Computed values

ωB97M-V/SMD//B3LYP-D4 with no outer waters run on uncharged aqueous species [ScCl2(OH)(H2O)3], S = 0 state in a distorted octahedral environment finished: smallest Wiberg bond order among the Sc–Cl bonds = 0.70, maximum Sc–Cl bond order (Wiberg) = 0.72, Wiberg bond order of the Sc–hydroxide bond = 0.84, smallest Sc–O(water) Wiberg bond index (WBI) = 0.27, largest Wiberg index between scandium and any aqua ligand = 0.29